{"formula": "TlAgS2", "sg": "I-4m2", "case": "(101) surface", "xc": "r²SCAN", "surface energy per unit area [J m⁻²]": 0.22}
{"formula": "K3NaRu2O8", "sg": "C2/c", "xc": "r²SCAN", "E_f [eV/atom]": -1.49}
{"formula": "zirconium tungsten sulfide ZrWS₅", "sg": "P4/n", "xc": "r2SCAN+rVV10", "net spin moment [μ_B/atom]": 0.00}
{"formula": "indium molybdenum fluoride InMo₃F₁₂", "sg": "R-3", "xc": "r²SCAN", "E_f [eV/atom]": -2.66}